DFT results

HSE06@PBE gives a (10$\bar{1}$0)-oriented AgBr$_{2}$K surface (space group P$\bar{3}$m1) (3.7 Å film) a conduction band minimum below the vacuum level of 2.7 eV.
DFT (PBEsol) gives Al$_{5}$IrNi$_{2}$Pt$_{2}$ (space group Cm) an average distance from Pt to its 10 nearest neighbors of 2.622 Å.